Calculated properties

When substitutional iron on the gallium site in monoclinic Ga2O3 (octahedral Ga site, charge state +1, 2 unpaired electrons) is calculated with DFT (PBEsol) (remark: sensitive to a small gap between the defect's levels), the k_stretch(Fe–O) for the nearest O is 7.5 eV/Å², the bond-stretching force constant between iron and each of its 2nd to 3rd closest oxygen atoms is 7.9 eV/Å², the Fe–O stretching force constant for the 4th nearest O atom is 5.4 eV/Å² and the bond-stretching force constant k between Fe and its 5th through 6th closest O atoms is 3.4 eV/Å².